First-principles data

| formula | space group | system | theory | remark | result |
|---|---|---|---|---|---|
| hydrogen-terminated silicon (111) with one Si-H bond per top-layer atom | - | etch step (*Si)GeH2(OH) + HCl(g) → *SiH + GeH2Cl(OH)(g) (HCl breaking the last Ge-Si back bond), cell area 1.15 nm² | r2SCAN+rVV10 | - | Ge-Cl distance at the transition state (a bond that the reaction forms) 2.82 Å; Si-H distance at the transition state (a bond that the reaction forms) 1.71 Å; chlorine–hydrogen separation in the transition state for the bond that breaks 1.86 Å; germanium–silicon separation in the transition state for the bond that breaks 2.88 Å; ν_imag(TS) (lower bound) 604 cm-1 |
| amorphous SiO2 with 4.1 OH per nm² | - | reaction O-H* + SiH3(NiPr2) → O-SiH2(NiPr2)* + H2 (first ligand exchange), 1.45 nm² cell | r2SCAN+rVV10 | one patch of a glass that a learned potential made | vacuum-referenced highest occupied level of the reacted slab once any volatile product has desorbed -5.85 eV; lowest unoccupied orbital energy of the slab on the vacuum scale after the step, once any gaseous product has left -1.80 eV; change in slab dipole per cell along the outward normal from before to after the step, once any volatile product has left 0.09 e Å |
| gas-phase reaction CH3C(O)OH + Si(CH3)(OSiH3)3 → CH4 + Si(OSiH3)3(OC(O)(CH3)) | - | second reactant: a molecular model of a methyl; surface modeled: a low-k organosilicate | transition-state theory with Eckart tunneling on ωB97M-V//ωB97X-D3(BJ) | not checked against measurements | log10 of the reaction efficiency k/k_coll at 100 °C in the high-pressure limit -27.1; log10 of the reaction efficiency k/k_coll at 200 °C in the high-pressure limit -22.9; log10 of the reaction efficiency k/k_coll at 300 °C in the high-pressure limit -20.2; log10 of the reaction efficiency k/k_coll at 400 °C in the high-pressure limit -18.2 |
| AlN(10-10) slab with each top Al terminated by a single NH2 and each top N by a single H | - | surface N atom (bonded to 4 Al; 2.7 Å below the surface's top heavy atom; one of 6 alike) | r2SCAN ΔSCF on r2SCAN+rVV10 geometries | its lab check passed, but had no case like this | N 1s photoelectron peak position on a vacuum-referenced binding-energy scale calibrated with one experimental line 400.91 eV; ΔEB(N 1s) relative to the substrate line 0.04 eV; initial-state component of the N 1s binding energy shift with respect to the substrate line -0.11 eV; N 1s final-state shift vs. the substrate line 0.15 eV |
| monoclinic hafnium oxide | - | substitutional Rh on the Hf site, total magnetic moment 0 μB for q = -3 and 1 μB for q = -4, metastable configuration at q = -3 | DD-r2SCAN | a lower electronic state was found; one charge is never the lowest (negative U); the host also self-traps holes; such barriers missed their lab check, and real ones can be far lower | Marcus barrier for hole capture in charge state -4 2.24 eV |
| SnO2 (P42/mnm) with H on 1.56% of the O sites (8.6×10²⁰ cm⁻³) | - | periodic array of neutral dopants, at the undoped r2SCAN lattice, no spin-orbit coupling | TASK on r2SCAN geometries | not checked against measurements | calculated undoped band-gap energy Eg0 2.652 eV |
| adsorbate reaction HI* + Cl* ⟶ HCl* + I* on the (111) surface of copper | - | - | r2SCAN+rVV10//rev-vdW-DF2 | not checked against measurements | reaction energy relative to isolated adsorbed species, without coadsorbate interactions -0.43 eV |
| the gas-phase reaction Si(NHtBu)4 → Si(NH2)(NHtBu)3 + Me2C=CH2 | - | - | PBE0-D3(BJ) | - | absolute value of the TS imaginary frequency 896 cm-1; d(C-H) of the breaking bond in the transition state 1.730 Å; d(N-C) of the breaking bond in the transition state 1.576 Å; RTS(N-H) for bond formation 1.127 Å |
| gaseous N,N'-diisopropyl-N'',N''-dimethylguanidine (Hguan) | - | N atom (bonded to H and 2 C), isolated gas-phase molecule | RPBE ΔSCF on r2SCAN+rVV10 geometries | - | N 1s photoelectron peak position on a vacuum-referenced binding-energy scale calibrated with one experimental line 404.51 eV; ΔBE(N 1s) vs. gas-phase NH3 (reference N bonded to 3 H) -1.01 eV |
| gaseous InMe2(CH2Ph) | - | - | PBE0-D3(BJ) | - | minimum In-C distance from the central atom to a ligand 2.159 Å; r_max(In–C), central atom to ligand 2.198 Å; central In atomic charge from intrinsic atomic orbitals 1.00 e; Bader partial charge on the In centre 1.23 e |
| Ti2Ni2In | P42/mnm | r2SCAN structure | HSE06 hybrid DFT | - | average Fermi velocity 3.96 ×10⁵ m/s |
| thermal (plasma-free) ALD of Mo on Mo(110), MoCl4 + B2H6 chemistry | - | doses: 10 Pa for 2 s then 100 Pa for 10 s, with 5 s purges | a mean-field microkinetic model on r2SCAN+rVV10//rev-vdW-DF2 (worse than guessing on published processes) | this model missed its lab check; no growth of Mo, with solid MoB2 favoured; that may be false, as this functional puts deposition too far uphill; not yet steady | net growth per cycle of molybdenum at a deposition temperature of 100 °C 0.0079 atoms/nm² |